Computed values

Compound & System & Method & Remark & Result \\
\hline
amorphous HfO2 with 6.7 OH per nm² & reaction O-H* + HfCp(NMe2)3 → O-Hf(C5H5)(NMe2)2* + HNMe2 (HfCp(NMe2)3 = (cyclopentadienyl)tris(dimethylamido)hafnium) at a full inhibitor layer of pyrrole (bound by pyrrole + OH* → C4H4N* + H2O; 3.3 per nm²), less one molecule per cell,, 1.19 nm² cell & HSE06-D3(BJ)//r2SCAN+rVV10 & not checked against measurements; one patch of a glass that a learned potential made; the separated products may be too high & reaction energy (from the separated reactants to the separated products) -1.36 eV \\
SiHBr(ads) → SiH(ads) + Br(ads) on TiSi(210) (Si termination, b < c < a setting) & - & rev-vdW-DF2 & not checked against measurements & reaction energy (each species adsorbed separately) 0.06 eV \\
(111) surface of rhodium carrying 1.0 Br per nm² on the terrace & etch step *RhBr + *Br → RhBr2(g) (the Rh is an adatom, and takes Br from the terrace), 0.99 nm² surface cell & rev-vdW-DF2//r2SCAN+rVV10 & not checked against measurements; its electronic state is in doubt; r2SCAN+rVV10's magnetism here may be an artefact; the open-shell product is less sure & reaction energy (to the separated products) 4.60 eV; desorption energy of the gaseous product 4.82 eV \\
amorphous Al2O3 with 7.2 OH per nm² & reaction HCOOH → O2CH* + H* (by O-H scission), 1.11 nm² cell & optB88-vdW//r2SCAN+rVV10 & not checked against measurements; one patch of a glass that a learned potential made; the slab has a lower form & reaction energy (from the separated reactants to the adsorbed products, with the surface annealed) -1.46 eV \\
H-covered GaN(0001) & reaction In(CH3)3(g) + H* → In(CH3)2* + CH4(g) (exchange with a surface group; the molecule's C atom bonds to the surface group's H atom, and the rest of the molecule stays on the surface) at a surface Ga atom, H on three top atoms in four, 1.05 nm² cell & r2SCAN+rVV10 & not checked against measurements; other bonds change too; the product isn't quite the equation's & reaction energy (from the separated reactants to the separated products) -0.10 eV; reaction energy (from the separated reactants to the adsorbed products, before desorption) -0.27 eV; desorption energy of the gaseous product 0.17 eV \\
decomposition of adsorbed MoO(CH3)Cl to adsorbed MoOCl and adsorbed CH3 on the Mo(110) surface & - & r2SCAN+rVV10//rev-vdW-DF2 & this method puts whole depositions too far uphill & reaction energy (each species adsorbed separately) -0.66 eV \\
splitting of adsorbed CH3CHCH into adsorbed CH3CCH and one hydrogen adatom on the silicon-terminated (10-11) plane of hexagonal MoSi2 & - & r2SCAN+rVV10//rev-vdW-DF2 & not checked against measurements & reaction energy (each species adsorbed separately) -0.28 eV \\
non-crystalline Si3N4 with 4.3 surface NH2 and 4.3 surface NH per square nanometer & reaction N-H* + HfCp2Me2 → N-Hf(C5H5)2Me* + CH4 (HfCp2Me2 = bis(cyclopentadienyl)dimethylhafnium) at a full inhibitor layer of acetic acid (bound by AcOH + NH2* → C2H3O2* + NH3; 4.3 per nm²), 1.16 nm² supercell & ωB97M-V//r2SCAN+rVV10 & not checked against measurements; its edge-sharing tetrahedra may be unusually reactive; one patch of a glass that a learned potential made; the slab has a lower form & reaction energy (from the separated reactants to the adsorbed products) 0.45 eV; reaction energy (from the separated reactants to the separated products) -0.73 eV \\
decomposition of surface-bound CH2CC to surface-bound CHCC and hydrogen adatom on Ru(10-15) & - & r2SCAN+rVV10//rev-vdW-DF2 & not checked against measurements & reaction energy (each species adsorbed separately) 0.10 eV \\
MoO2Cl2* + SiCl3* → MoO2Cl* + SiCl4* step on the (110) surface of Mo3Si with Si termination & - & RPBE//rev-vdW-DF2 & this method puts whole depositions too far uphill & reaction energy (each species adsorbed separately) 0.19 eV \\
the reaction C2H4* → 2 CH2* on Al/Rh-terminated RhAl(110) & - & optB88-vdW//rev-vdW-DF2 & not checked against measurements & reaction energy (each species adsorbed separately) 1.39 eV \\
clean (110) surface of tungsten & reaction Ru(EtCp)2 → C14H17Ru* + H* (by C-H scission; Ru(EtCp)2 = bis(ethylcyclopentadienyl)ruthenium) at a full inhibitor layer of butanethiol (bound by BuSH → C4H9* + S* + ½ H2; 2.7 per nm²), 1.48 nm² supercell & optB88-vdW//r2SCAN+rVV10 & not checked against measurements; the inhibitors move aside, over an unknown barrier & reaction energy (from the separated reactants to the adsorbed products) -0.37 eV \\
surface reaction cyclo[C(CHCH3)CHCHCHCH](ads) → cyclo[C(CHCH2)CHCHCHCH](ads) + H(ads) on CoAl(110) with mixed Al/Co termination & - & rev-vdW-DF2 & not checked against measurements & reaction energy (each species adsorbed separately) -0.58 eV \\
CHC(a) → CH(a) + C(a), NiAl(110), Al/Ni termination & - & optB88-vdW//rev-vdW-DF2 & not checked against measurements & reaction energy (each species adsorbed separately) 0.31 eV \\
*Ir(C2H5)F5 + *H → *IrF5 + *C2H6 on the mixed Al/Ir-terminated IrAl(110) surface & - & RPBE//rev-vdW-DF2 & this method puts whole depositions too far uphill & reaction energy (each species adsorbed separately) -1.00 eV \\
surface reaction PtCl2(CO)2(a) → PtCl2(CO)(a) + CO(a) over Si-terminated PtSi(011) (axes b < a < c) & - & optB88-vdW//rev-vdW-DF2 & this method puts whole depositions too far uphill; a pose with a barely broken bond is lower & reaction energy (each species adsorbed separately) -0.46 eV \\
HfSiO4 glass & reaction Hf-O + HCl → Hf-Cl + H-O of one molecule with one Hf-O bond, lowest value found among bonds of this type & r2SCAN+rVV10 & this method missed its lab check on reaction energies; a learned potential made the glass; the search is unsure in glasses with a metal; the attacked bond doesn't fully break & reaction energy (from the free gas and the empty glass, negative if favourable) -1.46 eV \\
amorphous SiO2 surface bearing 4.1 OH groups per nm² & reaction O-H* + RuCp2 → O-Ru(C5H5)* + CpH (RuCp2 = bis(cyclopentadienyl)ruthenium) at a full inhibitor layer of bis(dimethylamino)dimethylsilane (bound by SiMe2(NMe2)2 + H* → SiC4H12N* + C2H7N; 2.1 per nm²), 1.45 nm² supercell & ωB97M-V//r2SCAN+rVV10 & not checked against measurements; one patch of a glass that a learned potential made; the slab has a lower form & reaction energy (from the separated reactants to the adsorbed products) 1.08 eV \\
SiF2CH3(ads) → SiFCH3(ads) + F(ads) on Si-terminated NiSi2(111) & - & r2SCAN+rVV10//rev-vdW-DF2 & not checked against measurements & reaction energy (each species adsorbed separately) 0.37 eV \\
bare TiN(100) slab & reaction Mo(NtBu)2(NMe2)2 → Mo(NtBu)2(NMe2)* + NMe2* (Mo(NtBu)2(NMe2)2 = bis(tert-butylimido)bis(dimethylamido)molybdenum) at a full inhibitor layer of 3-hexyne (bound by hexyne → C6H9* + ½ H2; 2.8 per nm²), 1.78 nm² supercell & rev-vdW-DF2//r2SCAN+rVV10 & not checked against measurements; a product has no bond to the surface, and might desorb; other bonds change too; the inhibitors move aside, over an unknown barrier & reaction energy (from the separated reactants to the adsorbed products) 0.72 eV \\
clean (110) surface of GaSb & reaction Al (adatom) + Ga (top layer) → Al (top layer) + Ga (adatom) (an adatom's exchange into the top layer), 1.58 nm² surface cell & rev-vdW-DF2//r2SCAN+rVV10 & not checked against measurements & reaction energy -0.37 eV \\
otherwise H-covered 4H-SiC(0001) & reaction NH2* → NH* + H* (decomposition of an adsorbed fragment; the group's H moves to a surface Si atom that is two bonds from its site) at two neighbouring top atoms (Si-NH2 and bare Si), 0.98 nm² cell & HSE06-D3(BJ)//r2SCAN+rVV10 & not checked against measurements & reaction energy 1.07 eV \\
reaction Al(CH3CH(CH2)CH3)(CH3)* → Al(CH3CH(CH2)CH3)* + CH3* on Al-terminated γ-TiAl(110) & - & r2SCAN+rVV10//rev-vdW-DF2 & this method puts whole depositions too far uphill; the slab's lower magnetic state isn't used & reaction energy (each species adsorbed separately) 0.02 eV \\
clean rutile TiO2(110) surface & etch step *Ti + *OH + HCl(g) → *Ti-Cl + H2O(g) (HCl turning OH into H2O; once the site has reacted with 1 HCl), 1.15 nm² surface cell & rev-vdW-DF2//r2SCAN+rVV10 & not checked against measurements; sensitive to the slab's thickness & reaction energy (from the separated reactants to the separated products) 0.63 eV; reaction energy (from the separated reactants to the separated products, at the best site found) 0.21 eV; reaction energy (from the separated reactants to the adsorbed products, before desorption) -1.02 eV \\